Computed values

With PBE+U, we obtain for MoCr2BiO8 (C2/m) a largest single-site spin moment (m_max) of 2.970 μB.
With DFT (r2SCAN), we obtain for Sc₂Ni₂N₃Cl₃ (No. 187) a largest single-site spin moment (m_max) of 1.580 μB.